Computed values

Sc₄Mg₃Au (P4/mmm) was studied in DFT (r2SCAN), where its EFG tensor eigenvalue Vzz for Au equals -14.3 ×10²¹ V/m², its electric field gradient asymmetry η at the gold nucleus equals 0.00, its magnitude of the Au quadrupole coupling constant equals 189 MHz and its position of the highest-frequency peak in the gold NQR spectrum equals 94.4 MHz.
Nᵢ in β-germanium(IV) nitride (chemical potential limit: equilibrium with host decomposition phases) was studied in r²SCAN with HSE06 band edges (remark: further charges may be stable), where its defect formation energy at the valence band maximum (q = +3) equals 1.39 eV.
W_Nb in RbNbO₃ (rubidium niobate) (P4mm) (at the chemical potential limit most favorable to the defect) was studied in r²SCAN with HSE06 band edges (remark: further charges may be stable), where its formation energy with the Fermi level at midgap equals -0.70 eV.
The 197Au nuclear gamma resonance (NGR) spectrum of La₄AuIn₃ (P4/mmm) was studied in DFT (r2SCAN), where its Au quadrupole splitting equals 0.54 mm/s, its EFG tensor eigenvalue Vzz for Au equals 5.09 ×10²¹ V/m² and its electric field gradient asymmetry η at the gold nucleus equals 0.00.